1. ζ′-Au5Sn, under biaxial strain of +1.6% in the (10-10) plane: r²SCAN (remark: doubtful) ΔE vs. the undeformed cell 2.948 meV/atom
2. glaserite K1.5Na0.5SO4, under biaxial strain of +2.4% in the (10-10) plane: PET-OMAD-S (machine-learned potential) ΔE vs. the undeformed cell 3.219 meV/atom, average in-plane stress (tensile positive) 1.380 GPa